Calculated properties

Cs2YScO4 (P-3m1) / SevenNet-l3i5 (machine-learned potential) / E_f -2.55 eV atom⁻¹
Na2LiTiCl6 (P-3m1) / DFT-HSE06 / E_f -1.86 eV atom⁻¹
Gd3Cd7 (Cmmm) / DFT-r2SCAN / E_f -0.26 eV atom⁻¹
Ba2ScS4 (I4/mmm) / DFT-r2SCAN / E_f -2.10 eV atom⁻¹
Ag2CuAu2 (I4mm) / DFT-PBEsol / E_f -0.01 eV atom⁻¹
ordered K0.5Na0.5NbS3 (Cm) / GAM / E_f -0.72 eV atom⁻¹
FeGaAl (Pmmm) / DFT-PBEsol / E_f -0.28 eV atom⁻¹
Mg2ZrNi4Ge (P4/mmm) / MACE-MPA-0 (machine-learned potential) / E_f -0.28 eV atom⁻¹
Au2Cr2O7 (C2/m) / DFT-PBEsol / E_f -1.12 eV atom⁻¹
TiSSe (Cm) / rev-vdW-DF2 / E_f -1.18 eV atom⁻¹
GeSbS (C2/m) / DFT-HSE06 (remark: doubtful: it includes the strain energy of another functional's geometry) / E_f -0.11 eV atom⁻¹
ZrNiSi (Pnma) / DFT-r2SCAN / E_f -0.94 eV atom⁻¹
PbZn3Te4 (R3m) / PET-OMAD-S (machine-learned potential) / E_f -0.31 eV atom⁻¹
Li4H16PN3C4O12 (P1) / MACE-MPA-0+D3(BJ) (machine-learned potential) (remark: doubtful: it relaxed to a cell whose proportions differ from the given one's by over 8%) / E_f -0.89 eV atom⁻¹
MgCd2Zn2O5 (C2221) / DFT-r2SCAN / E_f -1.70 eV atom⁻¹
Sc2Te (P6_3mc) / SevenNet-l3i5 (machine-learned potential) / E_f -0.61 eV atom⁻¹